* Li₂NiO₈W₂ (space group #2): HSE06 calculated lowest direct bandgap 4.69 eV, calculated band gap with SOC 4.62 eV
* NiInZrSe3 (space group Cmcm): HSE06 calculated lowest direct bandgap 0.51 eV
* TlSmS2 (space group R-3m): HSE06 (remark: 4f levels left out) calculated lowest direct bandgap 3.08 eV, calculated band gap with SOC 2.18 eV, calculated lowest direct energy gap with spin–orbit effects 3.06 eV
* Ca2FeNb2O8 (space group C2/c): HSE06 calculated lowest direct bandgap 2.90 eV
* AsCl₂F₆ (space group #12): r2SCAN+rVV10 calculated lowest direct bandgap 0.68 eV
* K₂NpO₆Y (space group #225): HSE06 calculated lowest direct bandgap 3.10 eV, calculated band gap with SOC 2.75 eV, calculated lowest direct energy gap with spin–orbit effects 2.78 eV
* RbLaSiSe4 (space group P21/m): HSE06 calculated lowest direct bandgap 3.04 eV, calculated band gap with SOC 2.84 eV
* CuMnSe₂Tl (space group #119): HSE06 calculated lowest direct bandgap 1.97 eV, calculated band gap with SOC 1.65 eV
* Cr₂O₈PaRb (space group #12): r2SCAN calculated lowest direct bandgap 0.45 eV, calculated band gap with SOC 0.13 eV
* Ag₆O₈Te (space group #148): HSE06 calculated lowest direct bandgap 0.71 eV, calculated band gap with SOC 0.67 eV
* Bi₂Cs₂S₆Sn (space group #12): HSE06 calculated lowest direct bandgap 2.23 eV, calculated band gap with SOC 1.72 eV, calculated lowest direct energy gap with spin–orbit effects 1.75 eV
* Ba2SrPuO6 (space group P21/c): HSE06 calculated lowest direct bandgap 2.83 eV
* C₈H₁₁N₅O₄ (space group #2): HSE06 calculated lowest direct bandgap 4.60 eV, calculated band gap with SOC 4.58 eV
* K₂O₄OsRb (space group #119): r2SCAN calculated lowest direct bandgap 0.40 eV, calculated band gap with SOC 0.42 eV
* MnInF4 (space group P-1): HSE06 calculated lowest direct bandgap 3.23 eV
* Ag₂CaF₄ (space group #65): r2SCAN calculated lowest direct bandgap 1.44 eV